DFT results

| Formula | Space group | System | Method | Result | experiment |
|---|---|---|---|---|---|
| β-Co | - | substitutional Ni dopant, Ni doping level: 3.7% | DFT (PBEsol) | length of lattice vector a 3.462 Å; mean distance between the dopant and its 12 nearest neighbours 2.453 Å; atomic volume change ΔΩ/Ω_0 -0.126 % | - |
| HfZrN2 | P-6m2, No. 187 | Se on the N site, Se doping level: 25% | DFT (PBEsol) | length of lattice vector a 3.224 Å; cell length c 5.936 Å; mean distance between the dopant and its 6 nearest neighbours 2.740 Å; atomic volume change ΔΩ/Ω_0 15.49 % | - |
| TiNi2Al | Fm-3m | - | DFT (PBE) | length of lattice vector a 5.898 Å | a = 5.85 Å (L2_1 (Heusler)) |
| Sn3GeO8 | Immm, No. 71 | Sb on the Sn site (site 2 of 2), 1/6 substitution | DFT (PBE) | length of lattice vector a 6.363 Å; length of lattice vector b 6.731 Å; cell length c 6.772 Å; mean distance between the dopant and its 6 nearest neighbours 2.057 Å; atomic volume change ΔΩ/Ω_0 1.546 % | - |
| SnPtS2Se2 | P3m1, No. 156 | - | rev-vdW-DF2 | length of lattice vector a 3.711 Å; cell length c 11.31 Å | - |
| TiNbCN | R3m | - | DFT (PBE) | length of lattice vector a 3.087 Å; cell length c 15.26 Å | - |
| BiAs | R3m | - | DFT (r2SCAN) | length of lattice vector a 4.194 Å; cell length c 11.26 Å | - |
| InGaPAs | R3m, No. 160 | Zn on the In site, Zn doping level: 14.3% | DFT (PBE) | length of lattice vector a 4.107 Å; cell length c 20.25 Å; mean distance between the dopant and its 4 nearest neighbours 2.419 Å; atomic volume change ΔΩ/Ω_0 -1.984 % | - |